formula; symmetry; system; experiment; method; remark; result
BeCd2MgS4; Pm; -; -; DD-RSH-CAM; -; computed lowest direct bandgap 3.636 eV
Fe3O4; Fd-3m; -; ordered moment 3.6 μB (single crystal, for Fe, 298 K, B (octahedral) site, possibly 1.2% Ti, room temperature uncertain); DFT-LDA; doubtful: the run may have ended in a false, metastable or unconverged electronic or spin state; "average DOS within approximately ±0.4 eV of the Fermi level 0.935 states/eV per atom; spin polarization near EF -84.53 %; largest on-site spin moment 3.255 Bohr magnetons"
CuMgO2; Cmme; -; -; r2SCAN+D3(BJ); -; average DOS within approximately ±0.2 eV of the Fermi level 0.253 states/eV per atom
As3Cs2K2Mg4Sb; I4mm; -0.75% equibiaxial strain in (001); -; mBEEF; -; "strain energy 0.655 meV atom⁻¹; average in-plane normal stress (+ tensile, − compressive) -0.426 GPa"
I3Li7O2; I4/mmm; -; -; DFT (PBEsol); -; "isotropically averaged refractive index n(λ → ∞) 2.079; Δn (ne − no) -0.006"
La6O2Zr3; I4/mmm; -; -; r2SCAN meta-GGA; without LO-TO splitting; highest phonon wavenumber at q = 0 (without LO–TO splitting) 354 cm⁻¹
O2SbY2; I4/mmm; -; -; r2SCAN meta-GGA; -; volume 19.6 A^3/atom
Ge4Hf4S3Se; I4mm; -; -; r2SCAN meta-GGA; -; "density 9.197 g/cm^3; average nearest-neighbor distance ⟨dNN⟩ 2.672 Å; unit-cell edge length a 5.158 Å; c-axis lattice parameter 16.01 Å; average distance between Se and its 5 nearest neighbours 2.747 Å; average distance between S and its 5 nearest neighbours 2.738 Å"
BeO3Zn2; Cmc21; -; -; r2SCAN meta-GGA; -; computed energy band gap 2.68 eV
IrPtGe; F-43m; -; -; SCAN; -; "average DOS within approximately ±0.2 eV of the Fermi level 0.276 states/eV per atom; avg. Fermi velocity vF 11.29 10⁵ m/s"
Au2Cd; Immm; -; -; r2SCAN meta-GGA; doubtful: two programs disagree under PBEsol; "density 15.25 g/cm^3; average nearest-neighbor distance ⟨dNN⟩ 2.931 Å"
AuNb6Rh; Pm-3; -; -; PET-OMAD-S (machine-learned potential); -; bulk modulus K 182 GPa